First-principles data

hexagonal boron nitride, carbon–carbon complex (C_N–C_N), at the measured lattice, charge -1, spin 1/2, about C2v symmetry, nucleus: N with 3 B at 1.41 to 1.45 Å, 2.58 Å from the atom with the most spin; r²SCAN on HSE06 geometries; ¹⁴N nuclear quadrupole coupling constant: 0.37 MHz; spin density integrated over the atom's Voronoi cell: -0.004 electrons